DFT results

Calculations on the second intermediate in the aqueous cleavage of the Si-Si bond of Si(OH)F-Si on an edge of a ten-atom cage cut from silicon and capped with H, as on a (100) face (a cluster model of silicon) by OH⁻ with N(CH3)4⁺ (3 further explicit waters, etchant at 1 mol/L, its parts already together, associative path; at this point: with the bond broken and a new group on the center) with ωB97M-V/SMD//B3LYP-D4 yield an intrinsic atomic orbital charge on the central Si of 1.59 e and an intrinsic atomic orbital charge on the leaving Si of -0.41 e.